DFT results

perovskite SrHfO3 supercell of 8 formula units with 1 Hf replaced by Y and 1 H added interstitially, lowest-energy configuration found, zero stress, space group P1, pseudocubic axes with a ≤ b ≤ c by DFT (LDA) (remark: not checked against measurements) → lattice constant a 4.032 Å, lattice constant b 4.055 Å, lattice constant c 4.097 Å, volume per formula unit 66.97 Å³, mean bond angle at the anions that join octahedra 153.6 degrees, largest deviation of a cell angle from 90° 0.6 degrees
BPSG with an atomic ratio B:P:Si = 3:2:14 (modeled as Si28B6P4O75), reaction P=O + NH3 → P(NH2)-OH of one molecule with one P=O bond, selected typical bond: 1.45 Å, bonds from target P to O: 1.45, 1.57, 1.57 and 1.60 Å, coordination of the double-bond O: 1 P by PBE0-D3(BJ) on r2SCAN+rVV10 geometries (remark: not checked against measurements; the glass is a bond-switching model; other bonds change too) → energy of the molecule beside the bond before it reacts (relative to the free gas and the empty glass) 0.28 eV
amorphous In-Ga-Zn oxide (In:Ga:Zn = 4:2:3), Zn atom (bonded to 4 O; to 3 O without the defect; 3.46 Å from the defect) at interstitial H (charge -1; as H on metal; nearest metals In at 1.9 Å, In at 1.9 Å, Zn at 3.5 Å, Zn at 3.5 Å and In at 3.6 Å) by DFT-r2SCAN (remark: not checked against measurements; a learned potential made the glass; usually not the lowest form at this charge; includes a lasting rearrangement of the glass; without the cell's charged background, about 0.2 eV higher per unit of positive charge; with the core hole its sign may differ) → initial-state Zn 1s binding-energy shift (relative to its element's mean in the defect-free film) 0.16 eV, initial-state Zn 1s binding-energy shift (relative to the same atom without the defect) -0.55 eV
O* on Rh(111) with 9.9 pre-adsorbed O* per nm², supercell area of 1.01 nm² by r2SCAN+rVV10//rev-vdW-DF2 (remark: the same calculation in rev-vdW-DF2 missed its lab check on clean surfaces; the slab's lower magnetic state isn't used) → formation energy (against H2O(g) and H2(g)) 1.50 eV, change in adsorption energy from the clean surface (positive if weaker) 1.34 eV
thiophene adsorbed on bare α-Al2O3(0001), coverage 0.73 per nm², intact by RPBE-D3//r2SCAN+rVV10 (remark: not checked against measurements) → adsorption energy (negative if bound) -0.96 eV
ordered Hf0.5Zr0.5O2 [Pc], C_O, polar orthorhombic phase, Hf and Zr in alternate (001) planes, charge -2, on the O site with 2 Hf at 2.12 to 2.24 Å and 2 Zr at 2.15 to 2.26 Å, atom: Hf with 6 O at 2.07 to 2.27 Å and 1 C at 2.09 Å, 2.1 Å from the defect by r2SCAN ΔSCF (remark: such values missed their lab check, which had only other elements; the frozen core may make Hf's shifts 10 to 20% too large) → core-level Hf 4f binding-energy shift (relative to the perfect crystal) -1.25 eV, initial-state part of the Hf 4f shift (relative to the perfect crystal) -0.94 eV, final-state (screening) part of the Hf 4f shift (relative to the perfect crystal) -0.31 eV
HfO2 [Pca21], C on O's site, charge +3, spin 1/2, on the O site with 4 Hf at a mean 2.18 Å, about C1 symmetry, nucleus: Hf with 6 O at 2.02 to 2.32 Å and 1 C at 2.25 Å, 2.25 Å from the atom with the most spin by DD-PBE0 on HSE06 geometries (remark: the electron may be partly the host's own; the isotropic part lacks core polarization) → isotropic ¹⁷⁷Hf hyperfine coupling a 52.6 MHz, axial ¹⁷⁷Hf hyperfine coupling b (A∥ = a + 2b) 11.0 MHz
pristine molybdenum (110) substrate, surface Mo atom (bonded to 2 H and 10 Mo, and to Si of the adsorbate; 0.1 Å above the adsorbate-free surface's top heavy atom) beside reacted trisilylamine (split into H7NSi3 (on Mo) and 2 × H (on Mo)), adsorbed at an areal density of 0.89/nm² by RPBE ΔSCF on r2SCAN+rVV10 geometries (remark: its lab check passed, but had no case like this; other products may be lower) → core-level Mo 3d5/2 binding energy (from the Fermi level, calibrated to one measured line) 227.77 eV, core-level Mo 3d5/2 binding-energy shift (relative to the substrate's own line) -0.12 eV
gas-phase CFBrI2 fragmenting into CFBrI and atomic iodine by ωB97M-V//ωB97X-D3(BJ) (remark: not checked against measurements) → bond dissociation energy at 0 K 1.79 eV
gas-phase reaction CoCp(C2H4)2 + NH3 → Co(NH2)(C2H4)2 + CpH by transition-state theory on r2SCAN-D4//ωB97M-V (remark: not checked against measurements; the products need a change of spin; the barrier from the reactants' complex may be much higher) → log10 of the rate per molecule in s⁻¹ under 100 Pa of the co-reactant (200 °C) -18.9, log10 of the rate per molecule in s⁻¹ under 100 Pa of the co-reactant (300 °C) -15.0, log10 of the rate per molecule in s⁻¹ under 100 Pa of the co-reactant (400 °C) -12.2
V_O in amorphous In-Ga-O (In:Ga = 3:1 at. ratio), sample #7, 180 atoms by HISS + transition-state theory with r2SCAN prefactors (remark: a learned potential made the glass; not checked against measurements) → activation energy of the defect's diffusivity (charge +2, 100 to 400 °C) 1.61 eV, log10 of the diffusivity's Arrhenius prefactor in cm²/s (charge +2, 100 to 400 °C) -2.7
Si3N4/Al0.25Ga0.75N (polar faces), Si atom (bonded to 4 N at 1.65 to 1.85 Å; 5.1 Å into the amorphous Si3N4 from the interface at the metal face (0001) of Al0.25Ga0.75N) in a stack by r2SCAN ΔSCF on HSE06 geometries (remark: atoms' shifts narrowly missed their lab check; one small model of the interface; the frozen core made Si's shifts 12% too large in test molecules) → core-level Si 2p binding-energy shift (relative to the mean line inside the amorphous Si3N4) 0.28 eV
interstitial H near the interface of Al2O3 on GaN(0001), 1.3 Å into the GaN from interface 1, the Ga face, (0001), of GaN against Al2O3, bonded to 1 N at charge +1, bonded to 1 Ga at charge -1, Fermi level at the VBM of GaN, against H2 molecules by HISS (remark: one site in one model; its depth differs with its charge; not checked against measurements) → formation energy (charge -1) 4.74 eV
S_Ti in γ-TiAl(110) (Al termination, site depth 1.3 Å), hkl relative to the axes of the 4-atom unit cell by BEEF-vdW on rescaled rev-vdW-DF2 geometries (remark: the same calculation in rev-vdW-DF2 missed its lab check on pure metals) → substitution energy (S taken from gaseous H2S minus H2, Ti returned to solid Ti) 0.00 eV, segregation energy (from the like site 4.2 Å deep, negative if this site is favored) -0.43 eV
an isolated pair of neutral Ca and Se atoms, lowest electronic state found, positive if the Se end is positive by scalar-relativistic r2SCAN → dipole moment (1.2 Å apart) -0.79 D, dipole moment (1.3 Å apart) 0.46 D, dipole moment (1.4 Å apart) -0.39 D, dipole moment (1.5 Å apart) -1.52 D, dipole moment (1.6 Å apart) -2.86 D, dipole moment (1.8 Å apart) -5.81 D
gaseous WCl5(NHMe)⁻, doublet, anion of: pentachloro(methylamido)tungsten by ωB97X-D3(BJ) → shortest W-Cl distance (center to ligand) 2.339 Å, longest W-Cl distance (center to ligand) 2.402 Å, W-N distance 1.926 Å, smallest Cl-W-Cl angle 86 degrees, largest Cl-W-Cl angle 176 degrees, smallest Cl-W-N angle 86 degrees